{"formula": "Ga4C2SSe", "sg": "I-4", "case": "on the lattice of Al4C2SSe", "xc": "PET-OMat-S+D3(BJ) (machine-learned potential)", "elastic constant C44 [GPa]": 94.53, "Poisson's ratio (Hill average)": 0.271, "longitudinal speed of sound in a polycrystal [km/s]": 6.209, "transverse speed of sound in a polycrystal [km/s]": 3.483, "elastic Debye temperature [K]": 460.9}
{"formula": "Nb6NiPt", "sg": "Pm-3", "xc": "DFT-PBEsol", "Poisson's ratio (Hill average)": 0.317, "longitudinal speed of sound in a polycrystal [km/s]": 5.650, "transverse speed of sound in a polycrystal [km/s]": 2.922, "elastic Debye temperature [K]": 383.0}